Computed values

Compound  Symmetry  System  Theory  Remark  Result
cobalt interstitial in amorphous Ta2O5  -  ensemble mean over amorphous models, lowest-energy site in each  r²SCAN  not checked against measurements; a learned potential made the glass  transition level above valence band (+3/+2) 0.93 eV; transition level above valence band (+2/+1) 2.87 eV
AsGa  -  copper–lithium complex (Cu_Ga–Li_i), charge -1, atom: Cu with 4 As at 2.32 to 2.42 Å and 1 Li at 2.38 Å, part of the defect  r²SCAN  -  Bader charge of Cu (ground state) 0.12 e
gaseous MgCp(NHtBu)  -  name: (tert-butylamido)(cyclopentadienyl)magnesium  G0W0@ωB97X-D3(BJ)//ωB97X-D3(BJ)  not checked against measurements  binding energy of occupied level 8 (counted from the highest, with levels of like energy grouped) 13.6 eV; binding energy of occupied level 9 (counted from the highest, with levels of like energy grouped) 13.7 eV; binding energy of occupied level 10 (counted from the highest, with levels of like energy grouped) 13.8 eV; binding energy of occupied level 11 (counted from the highest, with levels of like energy grouped) 15.0 eV; binding energy of occupied level 12 (counted from the highest, with levels of like energy grouped) 15.6 eV; binding energy of occupied level 13 (counted from the highest, with levels of like energy grouped) 17.5 eV
zirconium silicate model compound SiF3-OZr(OH)3 undergoing Si–O cleavage by HF in aqueous medium  -  with 3 extra explicit water molecules and 1 M etchant, via an associative route  LC-ωPBE-D3(BJ)/SMD//B3LYP-D4  this method missed its lab check; the metal has fewer neighbors than in many solids, so may react far more easily than its film; the metal may hold too few waters; forms with a further bridge, which can be much lower, were left out  Gibbs energy barrier at 25 °C (largest rise from the reactants or any minimum reached first) 41.1 kJ/mol; log10 of the Eyring rate per bond in s⁻¹ (25 °C, 1 mol/L of etchant) 5.6
S-for-Co substitution at the Σ9 (221)[1-10] symmetric tilt grain boundary in CaF2-structured CoSi2  -  replacing the least crowded cobalt atom, one solute atom for every 1.27 nm²  r²SCAN  not checked against measurements  segregation energy from a substitutional site in bulk CoSi2 (negative if bound) 0.28 eV
otherwise adsorbate-free InN(10-10) surface  -  reaction CH3* → CH2* + H* (decomposition of an adsorbed fragment; the group's H moves to a surface N atom that is three or more bonds from its site, and its C atom bonds to a surface In atom that is two bonds from its site) at two bonded surface atoms (In-CH3 and N-H), 1.61 nm² slab cell  RPBE//r²SCAN+rVV10  not checked against measurements  reaction energy 0.25 eV; reaction energy (to the product, at the best site found) -0.74 eV
(01-12) surface of InF3  -  reaction In(acnac)3* → In vacancy + In(acnac)3(g) (acnac = 4-iminopent-2-en-2-olate) at a top In atom (originally bonded to 6 F), lateral cell area of 1.17 nm²  ωB97M-V//r²SCAN+rVV10  not checked against measurements; a state may be metastable; crowded by its periodic images  desorption energy of the etch product 3.80 eV
ordered Hf0.5Zr0.5O2  Pc, No. 7  magnesium–tungsten complex (Mg_Hf–W_Hf), polar orthorhombic phase, Hf and Zr in alternate (001) planes, charge +1, spin 1/2, about C1 symmetry, nucleus: Mg with 6 O at 2.03 to 2.38 Å, part of the defect, 2.1 Å from the atom with the most spin  r²SCAN on HSE06 geometries  -  quadrupole coupling eQVzz/h of ²⁵Mg 4.62 MHz; net spin on the atom (in its Voronoi cell) -0.005 electrons